Simulation summary

| Formula | Space group | Case | Theory | Result |
|---|---|---|---|---|
| SrHfP$_{2}$ | R$\bar{3}$m | at 1.5 GPa | DFT (LDA) | density of states N(E) averaged over approximately E$_{F}$ ± 0.2 eV 0.160 states/eV per atom; average band velocity magnitude at E$_{F}$ 6.285 10⁵ m/s |
| Ti4Mo2CN | P-3m1 | at 8 GPa | DFT-PBE | density of states N(E) averaged over approximately E$_{F}$ ± 0.2 eV 0.864 states/eV per atom |